Relaxed structures from a DFT study of the reaction AlMe3 → AlMe2* + Me* (dissociative adsorption) on bare anatase TiO2(101)

They can include metastable forms, forms that only their symmetry keeps from distorting, and reference structures, such as a clean host or a free molecule. Many lattices were held, and may come from another functional. Learned potentials proposed many of the starting structures, and made any amorphous part.

A slab (1 Al, 3 C, 9 H, 96 O and 48 Ti atoms), relaxed in r2SCAN+rVV10 with the first 36 atoms held:
157
Lattice="11.3252 0 0 0 10.2475 0 0 0 30" pbc="T T F"
O 3.773 1.525 6
O 7.548 1.525 6
O 11.323 1.525 6
O 1.885 6.649 6
O 5.661 6.649 6
O 9.436 6.649 6
O 1.886 3.627 6.66
O 5.661 3.627 6.66
O 9.436 3.627 6.66
O 3.773 8.751 6.66
O 7.548 8.751 6.66
O 11.323 8.751 6.66
Ti 3.774 3.12 6.878
Ti 7.549 3.12 6.878
Ti 11.324 3.12 6.878
Ti 1.886 8.243 6.878
Ti 5.661 8.243 6.878
Ti 9.436 8.243 6.878
Ti 3.773 0.345 7.408
Ti 7.548 0.345 7.408
Ti 11.323 0.345 7.408
O 3.773 5.083 7.402
O 7.548 5.083 7.402
O 11.323 5.083 7.402
Ti 1.885 5.469 7.408
Ti 5.66 5.469 7.408
Ti 9.435 5.469 7.408
O 1.886 10.207 7.402
O 5.661 10.207 7.402
O 9.436 10.207 7.402
O 3.773 2.171 8.378
O 7.549 2.171 8.378
O 11.324 2.171 8.378
O 1.886 7.295 8.378
O 5.661 7.295 8.378
O 9.436 7.295 8.378
O 9.436 5.045 9.45
O 1.887 5.046 9.452
O 5.661 5.045 9.45
O 0 10.161 9.459
O 3.773 10.161 9.459
O 7.548 10.163 9.454
Ti 3.776 1.664 10.322
Ti 7.549 1.671 10.321
Ti 11.322 1.664 10.322
Ti 1.886 6.803 10.315
Ti 5.661 6.8 10.32
Ti 9.436 6.8 10.319
O 1.886 2.07 10.371
O 5.661 2.071 10.37
O 9.437 2.071 10.371
O 0 7.2 10.371
O 3.772 7.201 10.37
O 7.549 7.201 10.369
O -0.001 3.567 10.935
O 3.773 3.567 10.936
O 7.549 3.568 10.937
Ti 1.886 3.945 10.986
Ti 5.66 3.952 10.989
Ti 9.438 3.952 10.988
O 1.886 8.69 10.957
O 5.66 8.691 10.957
O 9.437 8.691 10.957
Ti 3.774 9.076 11.012
Ti 7.548 9.079 11.001
Ti 11.324 9.076 11.012
O 3.774 0.611 11.849
O 7.548 0.616 11.844
O 11.324 0.611 11.849
O 1.886 5.742 11.844
O 5.658 5.742 11.841
O 9.44 5.742 11.84
O 1.886 3.542 12.952
O 5.658 3.544 12.951
O 9.44 3.544 12.951
O 0.003 8.655 12.99
O 3.769 8.655 12.989
O 7.549 8.666 12.972
Ti 3.779 0.191 13.823
Ti 7.549 0.204 13.819
Ti 11.32 0.19 13.823
Ti 5.66 5.338 13.803
Ti 9.436 5.339 13.802
Ti 1.886 5.352 13.78
O 1.887 0.587 13.861
O 5.66 0.587 13.861
O 9.438 0.587 13.86
O 0.002 5.726 13.867
O 3.771 5.726 13.867
O 7.549 5.729 13.852
O 0 2.083 14.43
O 3.773 2.083 14.43
O 7.549 2.087 14.424
Ti 1.887 2.468 14.464
Ti 5.66 2.485 14.476
Ti 9.438 2.485 14.475
O 1.886 7.199 14.491
O 5.661 7.208 14.455
O 9.437 7.208 14.456
Ti 3.776 7.608 14.543
Ti 7.548 7.612 14.503
Ti 11.321 7.608 14.545
O 1.887 4.239 15.327
O 5.665 4.246 15.33
O 9.432 4.246 15.329
O 0.004 9.377 15.372
O 3.769 9.377 15.372
O 7.549 9.38 15.359
O 1.886 2.012 16.437
O 5.659 2.01 16.422
O 9.439 2.009 16.422
O 7.548 7.147 16.445
O 3.81 7.143 16.496
O 11.289 7.144 16.497
Ti 1.886 3.938 17.272
O 3.78 4.261 17.34
O 7.549 4.251 17.341
O 11.317 4.262 17.339
Ti 5.667 3.857 17.36
Ti 9.432 3.857 17.358
Ti 3.777 8.973 17.426
Ti 7.549 8.981 17.41
Ti 11.321 8.972 17.425
O 1.886 9.405 17.416
O 5.657 9.371 17.412
O 9.441 9.371 17.412
Ti 1.886 1.088 17.94
Ti 5.659 1.085 17.937
Ti 9.439 1.086 17.937
Ti 7.549 6.2 17.946
Ti 3.798 6.192 18.031
Ti 11.3 6.193 18.034
O 1.886 5.715 18.055
O 0.001 0.596 18.169
O 3.77 0.597 18.169
O 7.549 0.578 18.153
O 5.679 5.686 18.159
O 9.418 5.687 18.156
O 5.672 2.697 18.784
O 9.426 2.697 18.783
O 1.884 2.764 18.81
O 0.009 7.829 18.847
O 3.762 7.828 18.846
O 7.549 7.807 18.812
H 4.348 4.322 20.01
H 10.734 4.345 19.996
H 0.51 5.764 20.278
H 3.26 5.751 20.28
Al 1.874 3.56 20.545
C 0.254 4.729 20.576
C 3.504 4.716 20.585
H 0.982 1.296 21.404
H 2.749 1.305 21.452
C 1.857 1.919 21.632
H 3.897 4.852 21.601
H 11.182 4.864 21.59
H 1.825 2.106 22.711

A slab (1 Al, 3 C, 9 H, 96 O and 48 Ti atoms), relaxed in r2SCAN+rVV10 with the first 36 atoms held:
157
Lattice="11.3252 0 0 0 10.2475 0 0 0 30" pbc="T T F"
O 3.773 1.525 6
O 7.548 1.525 6
O 11.323 1.525 6
O 1.886 6.649 6
O 5.661 6.649 6
O 9.436 6.649 6
O 1.886 3.627 6.66
O 5.661 3.627 6.66
O 9.436 3.627 6.66
O 3.773 8.751 6.66
O 7.548 8.751 6.66
O 11.323 8.751 6.66
Ti 3.774 3.12 6.878
Ti 7.549 3.12 6.878
Ti 11.324 3.12 6.878
Ti 1.886 8.243 6.878
Ti 5.661 8.243 6.878
Ti 9.436 8.243 6.878
Ti 3.773 0.345 7.408
Ti 7.548 0.345 7.408
Ti 11.323 0.345 7.408
O 3.773 5.083 7.402
O 7.548 5.083 7.402
O 11.324 5.083 7.402
Ti 1.885 5.469 7.408
Ti 5.66 5.469 7.408
Ti 9.435 5.469 7.408
O 1.886 10.207 7.402
O 5.661 10.207 7.402
O 9.436 10.207 7.402
O 3.774 2.171 8.378
O 7.549 2.171 8.378
O 11.324 2.171 8.378
O 1.886 7.295 8.378
O 5.661 7.295 8.378
O 9.436 7.295 8.378
O 7.549 10.166 9.449
O 1.886 5.035 9.461
O 5.659 5.04 9.451
O 9.438 5.04 9.451
O 3.774 10.167 9.451
O 11.323 10.167 9.451
Ti 0 1.672 10.32
Ti 3.773 1.672 10.32
Ti 7.549 1.673 10.32
Ti 1.886 6.78 10.316
Ti 5.661 6.795 10.321
Ti 9.437 6.795 10.321
O 1.886 2.072 10.372
O 5.661 2.073 10.37
O 9.437 2.073 10.37
O 0 7.192 10.371
O 3.772 7.191 10.372
O 7.549 7.194 10.368
O 7.549 3.566 10.948
O 1.886 8.689 10.936
O 5.66 8.689 10.939
O 9.437 8.689 10.939
O 0 3.564 10.952
O 3.773 3.564 10.952
Ti 1.886 3.941 11.023
Ti 5.661 3.953 10.992
Ti 9.437 3.952 10.992
Ti 0.003 9.072 10.987
Ti 3.769 9.073 10.988
Ti 7.548 9.074 10.986
O 0.007 0.614 11.844
O 3.767 0.614 11.844
O 7.549 0.612 11.839
O 1.885 5.73 11.85
O 5.662 5.736 11.843
O 9.434 5.735 11.842
O 1.887 3.521 13
O 5.655 3.534 12.963
O 9.443 3.534 12.963
O 0.002 8.66 12.952
O 3.77 8.66 12.953
O 7.549 8.659 12.954
Ti 3.774 0.202 13.805
Ti 7.548 0.2 13.805
Ti 11.324 0.203 13.803
Ti 1.886 5.297 13.801
Ti 5.661 5.322 13.813
Ti 9.436 5.321 13.812
O 1.887 0.588 13.885
O 5.66 0.589 13.853
O 9.438 0.589 13.852
O 0 5.703 13.858
O 3.771 5.703 13.857
O 7.548 5.704 13.858
O 7.549 2.078 14.429
O 1.886 7.2 14.431
O 5.661 7.199 14.428
O 9.436 7.2 14.427
O 0 2.07 14.469
O 3.773 2.07 14.47
Ti 5.661 2.479 14.487
Ti 9.435 2.478 14.487
Ti 0.005 7.595 14.47
Ti 3.766 7.595 14.472
Ti 7.548 7.602 14.477
Ti 1.886 2.45 14.587
O 3.779 9.354 15.337
O 7.549 9.358 15.339
O 11.318 9.355 15.336
O 5.658 4.239 15.351
O 9.436 4.239 15.351
O 1.885 4.254 15.373
O 5.683 1.998 16.431
O 9.419 1.997 16.431
O 3.778 7.116 16.422
O 7.548 7.114 16.429
O 11.316 7.118 16.422
O 1.887 2.025 16.534
Ti 1.884 3.84 17.346
Ti 5.658 3.835 17.392
Ti 9.436 3.836 17.39
O 3.773 4.229 17.394
O 7.547 4.227 17.385
O 11.321 4.232 17.39
Ti 7.548 8.941 17.383
Ti 3.79 8.963 17.356
Ti 11.304 8.963 17.353
O 5.667 9.338 17.361
O 9.431 9.34 17.359
O 1.884 9.389 17.353
Ti 5.676 1.054 17.929
Ti 9.421 1.055 17.931
Ti 0 6.189 17.933
Ti 3.769 6.188 17.934
Ti 7.547 6.174 17.934
O 3.799 0.549 18.133
O 11.298 0.549 18.147
Ti 1.886 0.957 18.114
O 1.884 5.69 18.144
O 7.549 0.532 18.164
O 5.659 5.676 18.157
O 9.436 5.677 18.157
O 5.671 2.654 18.797
O 9.419 2.657 18.795
O 0.012 7.807 18.782
O 3.76 7.805 18.782
O 7.549 7.782 18.799
O 1.877 2.767 18.874
H 1.698 9.636 19.805
C 1.965 0.287 20.377
Al 1.857 2.377 20.651
H 2.963 0.087 20.776
H 10.599 2.505 20.941
H 4.42 2.659 20.938
H 1.241 0.228 21.205
C 0.153 2.919 21.441
H 0.039 4.011 21.422
C 3.526 2.928 21.507
H 3.551 4.016 21.653
H 3.623 2.486 22.506
H 0.103 2.63 22.498

A slab (1 Al, 3 C, 9 H, 96 O and 48 Ti atoms), relaxed in r2SCAN+rVV10 with the first 36 atoms held:
157
Lattice="11.3252 0 0 0 10.2475 0 0 0 30" pbc="T T F"
O 3.773 1.525 6
O 7.548 1.525 6
O 11.323 1.525 6
O 1.885 6.649 6
O 5.661 6.649 6
O 9.436 6.649 6
O 1.886 3.627 6.66
O 5.661 3.627 6.66
O 9.436 3.627 6.66
O 3.773 8.751 6.66
O 7.548 8.751 6.66
O 11.323 8.751 6.66
Ti 3.774 3.12 6.878
Ti 7.549 3.12 6.878
Ti 11.324 3.12 6.878
Ti 1.886 8.243 6.878
Ti 5.661 8.243 6.878
Ti 9.436 8.243 6.878
Ti 3.773 0.345 7.408
Ti 7.548 0.345 7.408
Ti 11.323 0.345 7.408
O 3.773 5.083 7.402
O 7.548 5.083 7.402
O 11.323 5.083 7.402
Ti 1.885 5.469 7.408
Ti 5.66 5.469 7.408
Ti 9.435 5.469 7.408
O 1.886 10.207 7.402
O 5.661 10.207 7.402
O 9.436 10.207 7.402
O 3.773 2.171 8.378
O 7.549 2.171 8.378
O 11.324 2.171 8.378
O 1.886 7.295 8.378
O 5.661 7.295 8.378
O 9.436 7.295 8.378
O 5.658 5.04 9.449
O 7.549 10.165 9.445
O 1.883 5.035 9.465
O 9.439 5.038 9.452
O 0 10.167 9.45
O 3.774 10.165 9.456
Ti 0 1.673 10.32
Ti 3.765 1.666 10.32
Ti 7.552 1.673 10.318
Ti 1.889 6.77 10.314
Ti 5.66 6.801 10.313
Ti 9.441 6.794 10.322
O 1.884 2.07 10.375
O 5.659 2.069 10.368
O 9.436 2.073 10.37
O 0.003 7.19 10.373
O 3.775 7.19 10.374
O 7.549 7.193 10.365
O 3.77 3.563 10.946
O 7.547 3.564 10.948
O 1.889 8.689 10.936
O 5.66 8.688 10.937
O 9.439 8.689 10.935
O 11.323 3.563 10.957
Ti 1.886 3.94 11.045
Ti 5.656 3.941 10.981
Ti 9.437 3.955 10.995
Ti 0.008 9.07 10.986
Ti 3.766 9.071 11.002
Ti 7.551 9.072 10.979
O 0.004 0.614 11.844
O 7.551 0.608 11.835
O 5.667 5.734 11.842
O 9.437 5.737 11.842
O 3.758 0.614 11.852
O 1.899 5.732 11.852
O 0.008 8.664 12.949
O 7.549 8.655 12.944
O 1.889 3.525 13.011
O 5.634 3.527 12.95
O 9.438 3.542 12.967
O 3.776 8.657 12.968
Ti 3.755 0.194 13.814
Ti 7.554 0.198 13.796
Ti 11.322 0.203 13.798
O 5.653 0.585 13.849
Ti 1.895 5.281 13.806
Ti 5.666 5.343 13.771
Ti 9.448 5.32 13.817
O 0.007 5.702 13.85
O 1.881 0.591 13.902
O 9.437 0.58 13.863
O 3.783 5.697 13.873
O 7.555 5.703 13.855
O 7.55 2.08 14.386
O 11.312 2.075 14.446
O 1.894 7.203 14.425
O 5.667 7.194 14.435
O 9.443 7.204 14.412
O 3.769 2.062 14.52
Ti 5.657 2.453 14.454
Ti 9.434 2.482 14.492
Ti 0.017 7.589 14.465
Ti 3.764 7.59 14.504
Ti 7.56 7.604 14.468
Ti 1.869 2.447 14.648
O 5.7 4.228 15.329
O 11.323 9.349 15.336
O 3.766 9.355 15.347
O 7.548 9.357 15.331
O 9.461 4.243 15.366
O 1.891 4.275 15.385
O 5.777 1.992 16.422
O 9.374 2.005 16.431
O 0 7.105 16.403
O 7.584 7.116 16.419
O 1.759 2.08 16.543
O 3.769 7.123 16.458
Ti 5.655 3.91 17.254
O 3.8 4.304 17.254
Ti 11.296 8.972 17.338
O 5.675 9.373 17.315
Ti 1.92 3.805 17.355
Ti 9.461 3.81 17.413
O 7.554 4.184 17.434
Ti 3.784 8.943 17.368
Ti 7.543 8.927 17.38
O 9.401 9.324 17.361
O 1.895 9.368 17.41
O 0.03 4.174 17.494
Ti 5.688 1.027 17.894
Ti 9.422 1.039 17.921
Ti 0.023 6.187 17.918
Ti 7.582 6.163 17.915
O 11.265 0.558 18.02
Ti 3.768 6.188 18.001
O 1.89 5.707 18.119
O 5.693 5.685 18.067
O 9.453 5.662 18.137
O 3.828 0.513 18.155
O 7.522 0.535 18.209
Ti 1.92 0.899 18.214
O 9.445 2.627 18.814
O 5.359 2.707 18.771
O 3.819 7.826 18.808
O 7.525 7.761 18.792
O 11.309 7.796 18.764
O 2.403 2.758 18.875
Al 3.913 3.063 19.897
C 1.493 0.425 20.204
H 3.115 5.668 20.194
H 1.029 9.681 20.215
C 3.908 4.965 20.49
H 4.868 5.493 20.462
H 0.805 1.166 20.618
H 2.418 0.41 20.781
H 4.506 0.822 21.134
C 4.292 1.864 21.399
H 3.696 4.857 21.565
H 5.197 2.254 21.886
H 3.51 1.846 22.164

A slab (1 Al, 3 C, 9 H, 96 O and 48 Ti atoms), relaxed in r2SCAN+rVV10 with the first 36 atoms held:
157
Lattice="11.3252 0 0 0 10.2475 0 0 0 30" pbc="T T F"
O 3.773 1.525 6
O 7.548 1.525 6
O 11.323 1.525 6
O 1.885 6.649 6
O 5.661 6.649 6
O 9.436 6.649 6
O 1.886 3.627 6.66
O 5.661 3.627 6.66
O 9.436 3.627 6.66
O 3.773 8.751 6.66
O 7.548 8.751 6.66
O 11.323 8.751 6.66
Ti 3.774 3.12 6.878
Ti 7.549 3.12 6.878
Ti 11.324 3.12 6.878
Ti 1.886 8.243 6.878
Ti 5.661 8.243 6.878
Ti 9.436 8.243 6.878
Ti 3.773 0.345 7.408
Ti 7.548 0.345 7.408
Ti 11.323 0.345 7.408
O 3.773 5.083 7.402
O 7.548 5.083 7.402
O 11.323 5.083 7.402
Ti 1.885 5.469 7.408
Ti 5.66 5.469 7.408
Ti 9.435 5.469 7.408
O 1.886 10.207 7.402
O 5.661 10.207 7.402
O 9.436 10.207 7.402
O 3.773 2.171 8.378
O 7.549 2.171 8.378
O 11.324 2.171 8.378
O 1.886 7.295 8.378
O 5.661 7.295 8.378
O 9.436 7.295 8.378
O 5.658 5.04 9.449
O 7.549 10.165 9.445
O 1.883 5.035 9.465
O 9.438 5.038 9.452
O 0 10.167 9.45
O 3.774 10.164 9.457
Ti 0 1.673 10.32
Ti 3.766 1.665 10.321
Ti 7.552 1.673 10.318
Ti 1.889 6.77 10.314
Ti 5.66 6.801 10.313
Ti 9.441 6.794 10.322
O 1.884 2.07 10.375
O 5.659 2.069 10.367
O 9.436 2.073 10.37
O 0.003 7.19 10.372
O 3.775 7.191 10.373
O 7.549 7.193 10.364
O 3.77 3.563 10.946
O 7.547 3.564 10.947
O 1.889 8.689 10.937
O 5.661 8.688 10.938
O 9.439 8.689 10.935
O 11.324 3.563 10.957
Ti 1.886 3.939 11.045
Ti 5.656 3.94 10.981
Ti 9.437 3.955 10.995
Ti 0.008 9.07 10.986
Ti 3.766 9.071 11.003
Ti 7.551 9.071 10.98
O 0.004 0.614 11.844
O 7.551 0.608 11.835
O 5.667 5.734 11.842
O 9.436 5.738 11.842
O 3.759 0.614 11.852
O 1.898 5.733 11.851
O 0.007 8.664 12.95
O 7.549 8.655 12.945
O 1.889 3.526 13.01
O 5.634 3.527 12.95
O 9.438 3.542 12.967
O 3.776 8.656 12.968
Ti 3.756 0.194 13.814
Ti 7.554 0.198 13.796
Ti 11.322 0.203 13.798
O 5.653 0.585 13.849
Ti 1.896 5.281 13.805
Ti 5.666 5.343 13.771
Ti 9.448 5.321 13.816
O 1.881 0.591 13.901
O 9.437 0.58 13.863
O 0.007 5.703 13.85
O 3.783 5.697 13.873
O 7.554 5.703 13.855
O 7.55 2.08 14.386
O 11.311 2.075 14.444
O 1.894 7.203 14.425
O 5.667 7.194 14.435
O 9.443 7.204 14.413
O 3.769 2.063 14.518
Ti 5.657 2.454 14.455
Ti 9.433 2.482 14.491
Ti 0.017 7.589 14.465
Ti 3.764 7.59 14.505
Ti 7.559 7.603 14.468
Ti 1.869 2.446 14.647
O 5.7 4.228 15.329
O 11.323 9.35 15.337
O 3.766 9.355 15.346
O 7.549 9.357 15.331
O 9.461 4.243 15.366
O 1.89 4.276 15.384
O 5.776 1.993 16.423
O 9.376 2.005 16.431
O -0.001 7.106 16.403
O 7.582 7.116 16.421
O 1.759 2.08 16.54
O 3.77 7.123 16.458
Ti 1.918 3.807 17.349
Ti 5.656 3.911 17.254
O 3.799 4.305 17.253
Ti 11.296 8.974 17.338
O 5.675 9.375 17.315
Ti 9.461 3.811 17.412
O 7.552 4.186 17.432
Ti 3.784 8.943 17.369
Ti 7.543 8.929 17.38
O 9.402 9.326 17.361
O 1.894 9.371 17.41
O 0.028 4.175 17.489
Ti 5.686 1.028 17.894
Ti 9.422 1.041 17.922
Ti 0.022 6.188 17.919
Ti 7.581 6.164 17.918
O 11.265 0.56 18.025
Ti 3.766 6.186 18.002
O 1.889 5.707 18.117
O 5.691 5.685 18.071
O 9.451 5.663 18.138
O 3.828 0.515 18.153
O 7.522 0.537 18.208
Ti 1.919 0.9 18.218
O 9.444 2.63 18.814
O 5.356 2.709 18.772
O 3.818 7.827 18.807
O 7.526 7.763 18.793
O 11.309 7.796 18.764
O 2.399 2.76 18.872
Al 3.907 3.081 19.888
C 1.511 0.407 20.208
H 3.171 5.737 20.174
H 1.023 9.675 20.215
C 3.909 4.983 20.486
H 4.89 5.468 20.534
H 0.85 1.159 20.648
H 2.447 0.36 20.765
H 4.52 0.871 21.164
C 4.264 1.907 21.413
H 3.618 4.852 21.54
H 5.133 2.326 21.938
H 3.449 1.866 22.142

A slab (1 Al, 3 C, 9 H, 96 O and 48 Ti atoms), relaxed in r2SCAN+rVV10 with the first 36 atoms held:
157
Lattice="11.3252 0 0 0 10.2475 0 0 0 30" pbc="T T F"
O 3.773 1.525 6
O 7.548 1.525 6
O 11.323 1.525 6
O 1.885 6.649 6
O 5.661 6.649 6
O 9.436 6.649 6
O 1.886 3.627 6.66
O 5.661 3.627 6.66
O 9.436 3.627 6.66
O 3.773 8.751 6.66
O 7.548 8.751 6.66
O 11.323 8.751 6.66
Ti 3.774 3.12 6.878
Ti 7.549 3.12 6.878
Ti 11.324 3.12 6.878
Ti 1.886 8.243 6.878
Ti 5.661 8.243 6.878
Ti 9.436 8.243 6.878
Ti 3.773 0.345 7.408
Ti 7.548 0.345 7.408
Ti 11.323 0.345 7.408
O 3.773 5.083 7.402
O 7.548 5.083 7.402
O 11.323 5.083 7.402
Ti 1.885 5.469 7.408
Ti 5.66 5.469 7.408
Ti 9.435 5.469 7.408
O 1.886 10.207 7.402
O 5.661 10.207 7.402
O 9.436 10.207 7.402
O 3.773 2.171 8.378
O 7.549 2.171 8.378
O 11.324 2.171 8.378
O 1.886 7.295 8.378
O 5.661 7.295 8.378
O 9.436 7.295 8.378
O 5.658 5.041 9.449
O 7.549 10.166 9.445
O 1.883 5.035 9.465
O 9.439 5.038 9.452
O 0.001 10.167 9.45
O 3.774 10.165 9.457
Ti 0 1.673 10.32
Ti 3.766 1.666 10.321
Ti 7.552 1.674 10.318
Ti 1.89 6.77 10.314
Ti 5.661 6.801 10.313
Ti 9.441 6.795 10.322
O 1.885 2.071 10.375
O 5.66 2.07 10.367
O 9.437 2.074 10.369
O 0.003 7.19 10.373
O 3.775 7.191 10.373
O 7.549 7.193 10.364
O 3.771 3.564 10.946
O 7.548 3.564 10.947
O 1.889 8.69 10.936
O 5.661 8.689 10.938
O 9.439 8.69 10.935
O 11.324 3.564 10.957
Ti 1.886 3.94 11.045
Ti 5.657 3.941 10.982
Ti 9.437 3.955 10.995
Ti 0.008 9.071 10.986
Ti 3.766 9.071 11.003
Ti 7.551 9.072 10.98
O 0.005 0.615 11.844
O 7.551 0.609 11.835
O 5.667 5.735 11.842
O 9.437 5.738 11.842
O 3.759 0.615 11.852
O 1.899 5.733 11.852
O 0.009 8.665 12.95
O 7.549 8.657 12.945
O 1.89 3.526 13.011
O 5.634 3.528 12.951
O 9.438 3.543 12.968
O 3.777 8.658 12.968
Ti 3.756 0.196 13.814
Ti 7.556 0.199 13.796
Ti 11.323 0.205 13.798
O 5.654 0.587 13.849
Ti 1.896 5.282 13.807
Ti 5.666 5.343 13.772
Ti 9.448 5.322 13.816
O 0.008 5.704 13.85
O 1.882 0.593 13.902
O 9.438 0.582 13.863
O 3.784 5.698 13.874
O 7.555 5.704 13.856
O 7.551 2.082 14.387
O 11.312 2.077 14.446
O 1.895 7.204 14.425
O 5.667 7.195 14.436
O 9.443 7.205 14.411
O 3.769 2.064 14.52
Ti 5.659 2.455 14.456
Ti 9.434 2.484 14.492
Ti 0.018 7.59 14.465
Ti 3.766 7.592 14.505
Ti 7.56 7.605 14.468
Ti 1.87 2.449 14.649
O 5.701 4.229 15.33
O 3.769 9.357 15.346
O 7.549 9.359 15.331
O 11.323 9.351 15.337
O 9.461 4.245 15.366
O 1.892 4.276 15.385
O 5.777 1.994 16.424
O 9.376 2.008 16.432
O 7.584 7.119 16.42
O 11.324 7.108 16.403
O 1.758 2.082 16.544
O 3.769 7.126 16.459
Ti 5.655 3.913 17.255
O 3.8 4.307 17.254
Ti 11.297 8.976 17.337
O 5.676 9.378 17.315
Ti 1.918 3.808 17.353
Ti 9.46 3.813 17.413
O 7.554 4.188 17.433
Ti 3.784 8.946 17.369
Ti 7.544 8.93 17.38
O 9.402 9.327 17.362
O 1.896 9.372 17.408
O 0.03 4.178 17.493
Ti 5.689 1.029 17.895
Ti 9.424 1.042 17.923
Ti 0.023 6.191 17.918
Ti 7.583 6.166 17.916
O 11.266 0.561 18.022
Ti 3.767 6.19 18.002
O 1.889 5.711 18.118
O 5.693 5.688 18.067
O 9.452 5.665 18.138
O 3.829 0.516 18.157
O 7.523 0.539 18.208
Ti 1.922 0.903 18.215
O 9.444 2.631 18.815
O 5.357 2.711 18.772
O 3.82 7.83 18.808
O 7.525 7.765 18.792
O 11.309 7.799 18.764
O 2.401 2.763 18.874
Al 3.91 3.076 19.895
C 1.505 0.42 20.206
H 3.123 5.692 20.188
H 1.015 9.689 20.21
C 3.907 4.979 20.486
H 4.87 5.5 20.472
H 0.845 1.173 20.645
H 2.44 0.371 20.764
H 4.536 0.857 21.152
C 4.282 1.892 21.41
H 3.68 4.865 21.557
H 5.156 2.309 21.927
H 3.475 1.846 22.149

A slab (1 Al, 3 C, 9 H, 96 O and 48 Ti atoms), relaxed in r2SCAN+rVV10 with the first 36 atoms held:
157
Lattice="11.3252 0 0 0 10.2475 0 0 0 30" pbc="T T F"
O 3.773 1.525 6
O 7.548 1.525 6
O 11.323 1.525 6
O 1.886 6.649 6
O 5.661 6.649 6
O 9.436 6.649 6
O 1.886 3.627 6.66
O 5.661 3.627 6.66
O 9.436 3.627 6.66
O 3.773 8.751 6.66
O 7.548 8.751 6.66
O 11.323 8.751 6.66
Ti 3.774 3.12 6.878
Ti 7.549 3.12 6.878
Ti 11.324 3.12 6.878
Ti 1.886 8.243 6.878
Ti 5.661 8.243 6.878
Ti 9.436 8.243 6.878
Ti 3.773 0.345 7.408
Ti 7.548 0.345 7.408
Ti 11.323 0.345 7.408
O 3.773 5.083 7.402
O 7.548 5.083 7.402
O 11.324 5.083 7.402
Ti 1.885 5.469 7.408
Ti 5.66 5.469 7.408
Ti 9.435 5.469 7.408
O 1.886 10.207 7.402
O 5.661 10.207 7.402
O 9.436 10.207 7.402
O 3.774 2.171 8.378
O 7.549 2.171 8.378
O 11.324 2.171 8.378
O 1.886 7.295 8.378
O 5.661 7.295 8.378
O 9.436 7.295 8.378
O 1.887 5.045 9.45
O 9.435 5.043 9.448
O 5.662 5.043 9.453
O 0 10.161 9.455
O 3.774 10.16 9.461
O 7.547 10.162 9.451
Ti 3.778 1.638 10.312
Ti 0.002 1.665 10.319
Ti 7.543 1.671 10.321
Ti 1.892 6.803 10.312
Ti 5.659 6.794 10.322
Ti 9.436 6.802 10.313
O 1.887 2.067 10.368
O 5.662 2.069 10.37
O 9.437 2.067 10.366
O -0.001 7.193 10.372
O 3.773 7.194 10.377
O 7.55 7.193 10.371
O -0.001 3.564 10.93
O 3.774 3.568 10.94
O 7.549 3.563 10.941
O 9.437 8.688 10.945
Ti 1.896 3.939 10.978
Ti 5.652 3.949 10.992
Ti 9.438 3.94 10.974
O 1.884 8.687 10.951
O 5.663 8.687 10.952
Ti 0 9.073 11.002
Ti 7.545 9.076 10.992
Ti 3.775 9.065 11.058
O 3.776 0.619 11.845
O 7.551 0.608 11.842
O 11.323 0.61 11.848
O 1.891 5.737 11.844
O 5.656 5.738 11.847
O 9.437 5.733 11.842
O 1.873 3.535 12.948
O 9.448 3.527 12.948
O 5.665 3.543 12.958
O 11.322 8.648 12.972
O 3.773 8.664 12.989
O 7.554 8.654 12.967
Ti 3.784 0.137 13.817
Ti 0.004 0.184 13.813
Ti 7.532 0.19 13.813
Ti 1.899 5.347 13.767
Ti 5.658 5.323 13.809
Ti 9.437 5.34 13.77
O 1.884 0.578 13.853
O 5.665 0.571 13.859
O 9.438 0.575 13.856
O 3.774 5.7 13.895
O 7.552 5.704 13.865
O 11.324 5.699 13.871
O 3.781 2.089 14.387
O 7.544 2.072 14.405
Ti 1.908 2.449 14.446
Ti 9.432 2.45 14.445
O 1.883 7.193 14.45
O 5.667 7.198 14.441
O 9.436 7.192 14.44
O 0 2.059 14.475
Ti 5.646 2.473 14.477
Ti 0.003 7.588 14.511
Ti 7.542 7.601 14.493
Ti 3.78 7.564 14.669
O 1.897 4.228 15.334
O 9.424 4.224 15.333
O 5.669 4.226 15.356
O 0.005 9.352 15.355
O 3.783 9.407 15.382
O 7.541 9.357 15.362
O 2.01 1.995 16.412
O 5.646 1.975 16.429
O 9.336 1.989 16.419
O 7.539 7.118 16.443
O 11.311 7.115 16.462
O 3.788 7.178 16.482
Ti 1.902 3.912 17.244
Ti 9.463 3.878 17.256
O 11.318 4.27 17.257
Ti 5.666 3.82 17.379
O 3.762 4.185 17.439
O 7.578 4.168 17.413
Ti 3.786 8.843 17.417
Ti 0.012 8.942 17.379
Ti 7.53 8.94 17.407
O 5.666 9.337 17.446
O 1.898 9.353 17.402
O 9.431 9.355 17.381
Ti 1.927 1.02 17.878
Ti 9.427 1.008 17.88
Ti 5.636 1.051 17.942
Ti 7.545 6.161 17.938
Ti 11.321 6.181 17.999
O 0.003 0.536 18.052
O 1.871 5.67 18.088
O 9.43 5.651 18.115
O 3.761 0.591 18.193
O 7.565 0.561 18.175
O 5.7 5.639 18.163
Ti 3.785 6.032 18.428
O 1.532 2.675 18.772
O 5.679 2.654 18.801
O 9.803 2.653 18.785
O 7.572 7.76 18.812
O 11.321 7.807 18.819
O 3.773 7.807 18.895
Al 0.014 2.923 19.823
H 0.6 5.574 20.153
H 3.625 4.169 20.341
C 3.72 5.26 20.352
C 11.26 4.778 20.519
H 10.244 5.182 20.587
H 11.297 0.492 20.814
H 4.647 5.545 20.86
H 2.872 5.707 20.88
C 0.038 1.519 21.189
H 0.278 4.688 21.56
H 0.958 1.577 21.783
H 10.536 1.648 21.897
